a vertical heterostructure of one SnSe₂ monolayer on one polar α-In₂Se₃-type Al₂Se₃ monolayer (1×1 on 1×1 cells, the polar layer strained to fit, the polar layer's dipole away from SnSe2, which lies on its sixfold side) was studied in rev-vdW-DF2 with spin-orbit coupling (remark: not checked against measurements), where its valence band edge of SnSe2 relative to the vacuum below the polar layer equals -4.339 eV, its conduction band offset (SnSe2's edge minus the polar layer's) equals -0.163 eV and its conduction band edge of SnSe2 relative to the vacuum below the polar layer equals -3.662 eV.